r2SCAN gives TaNb4Sb4 (120) (space group I4/m) a specific surface energy of 0.9 J/m^2.